DFT results

monoclinic HfO₂, Ruᵢ, charge +2, spin 1, about Ci symmetry, nucleus: Ru with 4 O at 2.00 Å and 2 Hf at 2.56 to 2.57 Å, part of the defect and with the most spin by DD-PBE0 on HSE06 geometries (remark: not checked against measurements; the ground state is unsure) → quadrupole coupling eQVzz/h of ¹⁰¹Ru 206 MHz